We ran r2SCAN+rVV10 on the reaction Zn-O + HF → Zn-F + H-O of one molecule with one Zn-O bond in ZnSnO3 glass (in the reacted configuration of a chosen 1.93 Å Zn–O bond whose attacked Zn is bonded to 4 O and whose leaving O is bonded to 3 Zn and 1 Sn at 110°, 119° and 126° to it) (remark: a learned potential made the glass; other bonds change too; the molecule falls apart with no barrier; the attacked bond doesn't fully break) and found that its Bader atomic charge Q of the attacked zinc centre is 1.38 e, its partial charge (Bader) on the leaving O is -1.28 e, its QTAIM charge of the molecule's F atom is -0.78 e and its atoms-in-molecules (AIM) net charge of the transferred hydrogen is 0.61 e.